Computed values

diffusion of the As interstitial or interstitialcy along the Σ13 (510)[001] symmetric tilt grain boundary in diamond-cubic Si (charge 0) was studied in DD-PBE0 (remark: not checked against measurements), where its defect formation energy difference ΔE_f (segregated minus in bulk Si, negative if bound) equals -2.09 eV.